DFT results

The (102) surface of LiMgAg3 (P4/mmm) was studied in r2SCAN, where its work function equals 3.6 eV.

Within r2SCAN, Fe2Co3Ge(123) surface (Immm, No. 71) is found to have a work function of 4.8 eV.

Within r2SCAN, the (210) surface of Lu3HgN (Pm-3m) is found to have a work function of 3.1 eV.

MgHg(110) surface (Pm-3m, No. 221) was studied in r2SCAN+rVV10, where its work function equals 4.1 eV.

Within r2SCAN+D4, Ge3AsTe6(001) surface (P2_1/m, No. 11) is found to have a work function of 4.7 eV.

Within r2SCAN, Tl5Pb(110) surface (Cmmm, No. 65) is found to have a work function of 3.6 eV.

Within r2SCAN, fcc iron(311) surface (Fm-3m, No. 225) is found to have a work function of 4.2 eV. In the lab, Fe (γ, Fm-3m) shows a work function of 4.68 eV (photoelectric).

Within r2SCAN, the (114) surface of Sc3Ga2Ge3 (Cmcm) is found to have a work function of 4.2 eV.

Within PBEsol, tetragonal pentamolybdenum trisilicide(110) surface (I4/mcm, No. 140) is found to have a work function of 4.8 eV.

Within r2SCAN, the (101) surface of BaAu (Pnma) is found to have a work function of 2.2 eV.

The (111) surface of L12 TiIr3 (Pm-3m) was studied in r2SCAN, where its work function equals 5.0 eV.

Within r2SCAN, NdPt3(111) surface (Pm-3m, No. 221) is found to have a work function of 4.0 eV.

Zr2CoP(10-1) surface (P2_1/m, No. 11) (without spin polarization) was studied in PBEsol, where its work function equals 3.3 eV.

Within r2SCAN+rVV10, Ba3MgTl(010) surface (Cmcm, No. 63) is found to have a work function of 2.4 eV.

Within r2SCAN, Ti3AuN(210) surface (Pm-3m, No. 221) is found to have a work function of 3.6 eV.

Within r2SCAN, La4Ge3Sb(010) surface (Cmmm, No. 65) is found to have a work function of 2.3 eV.

Within r2SCAN, Sc3HgN(210) surface (Pm-3m, No. 221) is found to have a work function of 3.0 eV.

Within r2SCAN, the (111) surface of PmCd2Sn (P4/mmm) is found to have a work function of 3.7 eV.

Within r2SCAN, Sr2F5(010) surface (Ibam, No. 72) is found to have a work function of 8.3 eV.

Within r2SCAN, Ta2Al3(001) surface (C2/m, No. 12) is found to have a work function of 4.6 eV.

Within r2SCAN, the (10-1) surface of HfIr (P21/m) is found to have a work function of 3.8 eV.

Within PBEsol, Pd5InAs(112) surface (P4/mmm, No. 123) is found to have a work function of 4.8 eV.

The (11-20) surface of LaSi2 (P6/mmm) was studied in r2SCAN, where its work function equals 3.5 eV.

Within r2SCAN, NiRh3Cd2(21-31) surface (R-3m, No. 166) (without spin polarization) is found to have a work function of 4.4 eV.

Ta3Pd(221) surface (Pm-3n, No. 223) was studied in r2SCAN, where its work function equals 3.9 eV.

Within r2SCAN, BaAgTe2(102) surface (P4/nmm, No. 129) is found to have a work function of 3.5 eV.

The (211) surface of YbAu2In (Fm-3m) was studied in r2SCAN+rVV10, where its work function equals 3.8 eV.

Within r2SCAN, SrPd3In2(10-10) surface (P6/mmm, No. 191) is found to have a work function of 3.1 eV.

Within r2SCAN, La3CoGe3(20-1) surface (C2/m, No. 12) is found to have a work function of 2.2 eV.

Within r2SCAN, the (021) surface of Ti3MoRe2 (Cmmm) is found to have a work function of 3.5 eV.

Within PBEsol, Ti2ZnAl(203) surface (P4/mmm, No. 123) is found to have a work function of 4.2 eV.

Within r2SCAN, trinickel boride(001) surface (Pnma, No. 62) (without spin polarization) is found to have a work function of 5.1 eV.